PBEsol at r2SCAN's lattice run on baddeleyite (zirconia), Va_Zr–Cl_O complex, charge -1, at a 3-fold site of O, C1 symmetry, atom: the defect's Cl, with 1 O and 2 Zr as neighbours finished: Einstein frequency along the stiffest axis (all other atoms fixed) = 425 cm⁻¹
DFT (r2SCAN) run on ZB gallium arsenide, Si_As–Ga_As complex, charge -1, Cs symmetry, atom: the defect's Si, with 4 Ga as neighbours (remark: the structure may be metastable in r2SCAN; a nearby empty level may soften the modes too much) finished: Einstein frequency along the stiffest axis (all other atoms fixed) = 353 cm⁻¹, second-highest vibrational wavenumber from the single-atom partial Hessian (all other atoms frozen) = 339 cm⁻¹, Einstein wavenumber along the softest principal axis (all other atoms fixed) = 294 cm⁻¹
HSE06 at r2SCAN's lattice run on C in Fd-3m, N on C's site next to Si on C's site, charge 0, Cs symmetry, atom: the defect's N, with 2 C and 1 Si as neighbours finished: Einstein frequency along the stiffest axis (all other atoms fixed) = 1084 cm⁻¹
DFT (r2SCAN) run on cubic indium phosphide in F-43m, H_i–Sn_In complex, charge 0, C3v symmetry, atom: the defect's H, with 1 P as neighbours finished: Einstein frequency along the stiffest axis (all other atoms fixed) = 2187 cm⁻¹, second-highest vibrational wavenumber from the single-atom partial Hessian (all other atoms frozen) = 764 cm⁻¹, Einstein wavenumber along the softest principal axis (all other atoms fixed) = 764 cm⁻¹
PBEsol at r2SCAN's lattice run on 4H-silicon carbide, Ti_Si–Si_C complex, 4H polytype, charge 0, C3v symmetry, atom: the defect's Si, with 3 Si and 1 Ti as neighbours finished: Einstein frequency along the stiffest axis (all other atoms fixed) = 458 cm⁻¹
PBEsol at r2SCAN's lattice run on wurtzite aluminum nitride, Ti_Al–Be_Al complex, charge +1, Cs symmetry, atom: the defect's Be, with 3 N as neighbours finished: Einstein frequency along the stiffest axis (all other atoms fixed) = 645 cm⁻¹
DFT (r2SCAN) run on A-type lanthanum oxide, H_i–Al_La complex, charge -1, Cs symmetry, atom: the defect's Al, with 4 O as neighbours finished: Einstein frequency along the stiffest axis (all other atoms fixed) = 519 cm⁻¹, second-highest vibrational wavenumber from the single-atom partial Hessian (all other atoms frozen) = 515 cm⁻¹, Einstein wavenumber along the softest principal axis (all other atoms fixed) = 445 cm⁻¹
RPBE at r2SCAN's lattice run on alpha-Al2O3 in R-3c, interstitial Al, charge +1, C3 symmetry, atom: the defect's Al, with 6 O and 2 Al as neighbours finished: Einstein frequency along the stiffest axis (all other atoms fixed) = 590 cm⁻¹
PBEsol at r2SCAN's lattice run on α-quartz SiO2 in P3221, interstitial Na, charge +1, C1 but nearly C2 symmetry, atom: the defect's Na, with 6 O as neighbours finished: Einstein frequency along the stiffest axis (all other atoms fixed) = 385 cm⁻¹
RPBE at r2SCAN's lattice run on cubic scandium oxide, Va_O–Al_Sc complex, charge +1, C1 symmetry, atom: the defect's Al, with 5 O as neighbours finished: Einstein frequency along the stiffest axis (all other atoms fixed) = 415 cm⁻¹
DFT (r2SCAN) run on bixbyite yttrium oxide, Al_Y, charge +1, C1 but nearly C2 symmetry, atom: the defect's Al, with 4 O as neighbours finished: Einstein frequency along the stiffest axis (all other atoms fixed) = 438 cm⁻¹, second-highest vibrational wavenumber from the single-atom partial Hessian (all other atoms frozen) = 405 cm⁻¹, Einstein wavenumber along the softest principal axis (all other atoms fixed) = 395 cm⁻¹
DFT (r2SCAN) run on BN in F-43m, C on N's site next to a vacancy of N, charge +2, Cs symmetry, atom: the defect's C, with 4 B as neighbours finished: Einstein frequency along the stiffest axis (all other atoms fixed) = 1106 cm⁻¹, second-highest vibrational wavenumber from the single-atom partial Hessian (all other atoms frozen) = 1023 cm⁻¹, Einstein wavenumber along the softest principal axis (all other atoms fixed) = 785 cm⁻¹
HSE06 at r2SCAN's lattice run on HfO2 in Pca21, Si on Hf's site, charge -2, C1 symmetry, atom: the defect's Si, with 3 O as neighbours finished: Einstein frequency along the stiffest axis (all other atoms fixed) = 427 cm⁻¹
DFT (r2SCAN) run on ordered Hf0.5Zr0.5O2 in Pc, W_Hf–N_O complex, polar orthorhombic phase, Hf and Zr in alternate (001) planes, charge 0, at a 3-fold site of O, C1 symmetry, atom: the defect's N, with 1 W, 1 Hf, 1 Zr and 3 O as neighbours finished: Einstein frequency along the stiffest axis (all other atoms fixed) = 918 cm⁻¹, second-highest vibrational wavenumber from the single-atom partial Hessian (all other atoms frozen) = 433 cm⁻¹, Einstein wavenumber along the softest principal axis (all other atoms fixed) = 342 cm⁻¹